DFT-PBEsol gives the (100) surface plane of CdZn₂Te₃ in Cmc2₁, No. 36 (19.7 Å film) a CBM depth below vacuum of 3.77 eV.

DFT-HSE06 gives the (110) surface plane of BiFeBa₂O₆ in Fm-3m, No. 225 (8.7 Å film) (remark: not the ground state) a CBM depth below vacuum of 3.96 eV.

mBEEF predicts that the (110) surface plane of Ge₅Si in C2/m, No. 12 (7.6 Å film, hydrogen-capped) (remark: doubtful: the k-points may have missed a band edge, or a crossing of bands) has a theoretical energy gap of 2.24 eV.

HSE06+D3(BJ) predicts that a freestanding sheet of Th₂S₂SeH₂ in R-3m, No. 166 (3 layers) has an ionization energy of 7.79 eV.

HISS gives the (100) surface plane of Cu₃SbTe₄ in I-42m, No. 121 (6.0 Å film) (remark: doubtful: it includes the strain energy of another functional's geometry) an E_surf of 0.56 J/m2.

DFT-r2SCAN predicts that CdTl₃Sb in P2₁/m, No. 11 has a volume of 28.5 A^3/atom.

GAM predicts that a substitutional Zn impurity at the Ni site (Zn_Ni) in CuNi₃S₈ in R-3, No. 148 (1 in 6) (remark: doubtful: it includes the strain energy of another functional's geometry) has an energy of substitution of -1.01 eV.

optB88-vdW predicts that In₆Au₁₂Pd in R-3, No. 148 (remark: doubtful: it includes the strain energy of another functional's geometry) has a formation energy of -0.09 eV atom⁻¹.

DFT-HSE06 predicts that the (100) surface of Au3Cu7 in C2/m (6.6 Å film) has a theoretical energy gap of 0.00 eV.

PET-MAD-S 1.6 (machine-learned potential) gives SnCuPdSc in F-43m, No. 216 a bulk modulus B0 of 109 GPa.

DFT-r2SCAN predicts that the (110) surface of IrCo2Al in P4/mmm (3.7 Å film) has a WF of 4.58 eV.

MS-PBEl gives a substitutional Cd impurity at the Sn site (Cd_Sn) in SnZnCu₄ in F-43m, No. 216 (1 in 4) a DOS near EF (about ±0.4 eV) of 0.349 states/eV per atom.

DFT-HSE06 predicts that a (001) film of Mg6Pt5Ag (about 14 Å thick ({101} on the underlying tetragonal axes), with Cd for the outermost Mg) has a WF of 4.46 eV.

DFT-PBEsol predicts that the (110) surface of antifluorite Li2S in Fm-3m (16.0 Å film) has an E_surf of 0.57 J/m2.

GW (G₀W₀@r2SCAN) predicts that BiLi₉Sb₂ in Immm, No. 71 has a theoretical energy gap of 1.22 eV.

DFT-r2SCAN gives Sr2CaGa2Ge2 in Immm a theoretical energy gap of 0.00 eV.

DFT-r2SCAN gives the (001) surface of PdAuCu3 in C2/c (6.5 Å film) an average distance from each atom to its closest neighbor of 2.586 Å, a z_max − z_min of the slab's atomic positions of 4.452 Å and a closest atom–atom distance of 2.526 Å.

DFT-r2SCAN gives a neutral Al vacancy (V_Al) (site 3 of 4) in Al₄Ga₂As₃Sb₃ in Pm, No. 6 (24-atom cell) a theoretical widest DOS gap near the Fermi level EF of 0.328 eV and a theoretical energy of the lowest unoccupied state relative to the highest occupied state of 0.000 eV.

TASK predicts that PbB₂O₃F₂ in P31m, No. 157 (remark: doubtful) has a hole effective mass (harmonic mean over directions) of 1.825 m₀.

TM gives a (11-20) surface slab of BiSr₂I (about 10 Å thick (on the ordered crystal's own axes)) an ionization energy of 3.65 eV.

DSH gives IrLaH₆ in R-3m, No. 166 a theoretical widest DOS gap near the Fermi level EF of 3.637 eV and a theoretical energy of the lowest unoccupied state relative to the highest occupied state of 3.637 eV.

WC gives Ag substituting for Cu (next to 8 Cu) in Pd3Cu4 in R-3 (1 in 16) (remark: doubtful) a DOS near EF (about ±0.4 eV) of 0.588 states/eV per atom.

TM gives Ti2AlC MAX phase in P63/mmc a DOS near EF (about ±0.4 eV) of 0.384 states/eV per atom.

DFT-PBEsol gives neutral H in an interstitial position (Hᵢ) in AuNiTe₄ in P2/m, No. 10 (24-atom cell) a DOS near EF (about ±0.4 eV) of 0.525 states/eV per atom.

r2SCAN+SOC predicts that the (100) surface plane of Cu₂Pt₂Y in I4/mmm, No. 139 (7.5 Å film) (remark: doubtful: it includes the strain energy of another functional's geometry) has an E_surf of 1.57 J/m2.

r2SCAN+SOC gives a neutral Al vacancy (V_Al) (next to 8 Al, 2 Mo and 2 Ta) in Al₉MoNbTa in Fmm2, No. 42 (36-atom cell, from the pure elements) (remark: doubtful: it includes the strain energy of another functional's geometry) a defect formation enthalpy ΔHf of 1.34 eV.

DFT-PBEsol gives barium indate in C2/m, No. 12 a formation energy of -2.07 eV atom⁻¹.

AM05 predicts that TiNbAl2 in I-4m2 has a DOS near EF (about ±0.4 eV) of 0.663 states/eV per atom.

rVV10 gives a freestanding sheet of Pt₂TaS₂Se₄ in Cm, No. 8 (2 layers) (remark: doubtful) a WF of 5.08 eV.

WC gives the (110) surface plane of RbCl₂F in P4/mmm, No. 123 (11.2 Å film) an ionization energy of 5.83 eV.

r2SCAN+SOC predicts that InRu₄Sc₂Hf in C2/m, No. 12 has a DOS near EF (about ±0.4 eV) of 0.710 states/eV per atom.

LAK predicts that a neutral Al-on-Y antisite defect (Al_Y) in AlPd₂Y in P6₃/mmc, No. 194 (32-atom cell, from the pure elements) (remark: doubtful: it includes the strain energy of another functional's geometry) has a defect formation enthalpy ΔHf of 1.25 eV.